Calculated properties

With r2SCAN with spin–orbit coupling, we obtain for ZrMnZn17 [R3m] an orbital magnetic moment of manganese with spins along c of 0.009 Bohr magnetons and a Mn orbital moment for magnetization along the a axis of 0.010 Bohr magnetons. Calculations on La2Ru3Zn [R-3m] with r2SCAN with spin–orbit coupling yield a magnetocrystalline anisotropy constant of 1.30 MJ/m³ and an E_MAE of 0.31 meV per magnetic atom. Calculations on Y vacancy in Y4Al2O9 [P21/c] (site 4e at 0.41 0.63 0.06) with r2SCAN with HSE06 band edges yield a number of unpaired electrons in the +3 charge state of 2. With r²SCAN, we obtain for ScIr2SiB [I4mm, no. 107] a V_zz at the Ir nucleus of 11.5 ×10²¹ V/m² and an iridium electric field gradient (EFG) asymmetry parameter of 0.47.